Computed values

HSE06 predicts that tetragonal CuBO2 in I-42d has a calculated E_gap of 2.89 eV.
r²SCAN+rVV10 predicts that TiSn2As4 in I-4 has a calculated density of 5.26 g/cm3, an energy relative to the most stable decomposition products of 273 meV per atom and a cohesive energy (E_coh) of 3.54 eV/atom.
r2SCAN predicts that tetragonal Mn4CaC4 in I4/m has a B_0 of 147 GPa.
r2SCAN gives orthorhombic VO5P in Cmcm a calculated density of 2.98 g/cm3, an energy relative to the most stable decomposition products of 73 meV per atom and a cohesive energy (E_coh) of 5.54 eV/atom.
r2SCAN predicts that hexagonal GaPdMn (11-24) in P63/mmc has a vacuum work function of 4.37 eV.
r2SCAN gives rhombohedral GaFe3TiHf in R3m a magnetic moment of 0.67 μB/atom.
r2SCAN predicts that SrMg2O3 in Pmmn has a formation energy per atom of -2.90 eV/atom.
r2SCAN predicts that tetragonal CO2 (102) in P42/mnm has an E_surf of 0.06 J/m².
r2SCAN predicts that cubic PtRh6Y4Ge6 in Im-3m has a V/N of 17.3 Å³/atom.
r2SCAN predicts that orthorhombic HfCuY2O6 in Pmc21 (remark: the magnetic order is undecided) has a site magnetic moment (max.) of 0.65 Bohr magnetons, a net magnetization of 0.09 T and an E(lowest non-FM order) − E(FM) of -1 meV per magnetic atom.
r2SCAN predicts that monoclinic Sn2SrSe5 in C2/c has a formation energy per atom of -0.86 eV/atom.
r2SCAN predicts that tetragonal NbSrO2 in I4/mmm has a calculated density of 5.81 g/cm3, an energy relative to the most stable decomposition products of 67 meV per atom, a cohesive energy (E_coh) of 6.10 eV/atom and a D(E_F) of 0.28 per eV per atom.
PBEsol gives tetragonal Fe2HfMgSi2H2 in P4mm a formation energy per atom of -0.41 eV/atom.
r2SCAN predicts that MgNiAl5 in Pmmn has a calculated density of 3.21 g/cm3, an energy relative to the most stable decomposition products of 72 meV per atom, a cohesive energy (E_coh) of 3.64 eV/atom and a D(E_F) of 0.37 per eV per atom.
r²SCAN+rVV10 predicts that monoclinic Sc2Te2S in C2/c has a formation energy per atom of -1.68 eV/atom.
r²SCAN+rVV10 predicts that ZrTaV2Se6 in P63 has a site magnetic moment (max.) of 2.08 Bohr magnetons, a net magnetization of 0.00 T, a magnitude of the spin polarization at the Fermi level of 10 % and an E(lowest non-FM order) − E(FM) of -45 meV per magnetic atom.
r2SCAN gives hexagonal CoYGe in P-62m a V/N of 18.3 Å³/atom.
HSE06 gives Na2NiCoO4 in Imma a calculated E_gap of 1.33 eV.
r2SCAN predicts that Li6Ta4Mn5H30 in I-4 has a formation energy per atom of -0.23 eV/atom.
r2SCAN gives cubic Ti2SiN4 in Fd-3m a formation energy per atom of -1.40 eV/atom.
r²SCAN+rVV10 gives monoclinic Ta2Se5 in Pm a magnetic moment of 0.00 μB/atom.
r2SCAN predicts that orthorhombic Nb3Hf5 in Pmmn has a formation energy per atom of 0.04 eV/atom.
r2SCAN predicts that cubic TlSc3C in Pm-3m has a shear modulus of elasticity of 90.1 GPa and a Young's modulus of 210 GPa.
r2SCAN gives tetragonal Cu2Nb in I4/mmm a magnetic moment of 0.00 μB/atom.
r2SCAN gives tetragonal Pt3Ir3Zr2 in P4mm a B_0 of 265 GPa.
r²SCAN+rVV10 predicts that hexagonal Bi9AgLi26 in P63/mcm has a magnetic moment of 0.00 μB/atom.
r2SCAN gives monoclinic AgCaTe2 in C2/m a formation energy per atom of -0.91 eV/atom.
r2SCAN gives trigonal Ga3In2N5 in P3m1 a magnetic moment of 0.00 μB/atom.
r2SCAN predicts that tetragonal SnRuFeMn in I-4m2 has a calculated density of 9.22 g/cm3, an energy relative to the most stable decomposition products of 124 meV per atom, a cohesive energy (E_coh) of 4.39 eV/atom and a D(E_F) of 0.63 per eV per atom.
r2SCAN gives tetragonal Cr2Ge in I4/mcm a site magnetic moment (max.) of 3.12 Bohr magnetons, a net magnetization of 0.00 T and a magnitude of the spin polarization at the Fermi level of 0.00 %.
r2SCAN gives Ni6CoMn8O23F in P1 a site magnetic moment (max.) of 2.41 Bohr magnetons, a net magnetization of 0.19 T and an E(lowest non-FM order) − E(FM) of -95 meV per magnetic atom.
PBEsol+DMFT at 600 K with a fixed double counting, paramagnetic predicts that TiNbFe2Ru2Sn2 in P-4m2 (double counting: fixed, bands: pbesol, kelvin: 600) has a charge gap of the paramagnetic DMFT solution of 0.0 eV, a DMFT mass enhancement 1/Z of 2.00, a γ per formula unit (DMFT) of 33.9 mJ/(mol K²), a maximum single-axis long-lived local moment of the paramagnetic phase from DMFT of 0.80 Bohr magnetons and a largest unscreened (instantaneous) local moment along one axis within DMFT of 1.88 Bohr magnetons.